Computed values

| Crystal | Symmetry | Case | Functional | Result |
|---|---|---|---|---|
| Fe4PtAl5 | No. 123 | - | rMS-RPBEl | net magnetization 0.2 μB/atom |
| CdGeCl6 | R-3 | - | hybrid DFT (HSE06) | K0 27 GPa |
| Mg2ZnHgSe4 | No. 8 | ε_[100] = -1%, uniaxial | DFT (r2SCAN) | elastic strain energy 0.582 meV per atom; uniaxial tensile stress (negative in compression) -0.668 GPa |
| Rb2ReCl6 | No. 225 | at the lattice parameters of K2ReCl6 | DFT (r2SCAN) | net magnetization 0.3 μB/atom |